Computed values

compound  symmetry  system  method  calculated E_LUMO − E_HOMO [eV]
GaAlSb2  P3m1  neutral Ga vacancy (site 2 of 3), 36-atom cell  TPSS  0.000
Ge3Si3N8  Cc  neutral N vacancy (site 8 of 8), 28-atom cell  DFT-PBE  0.000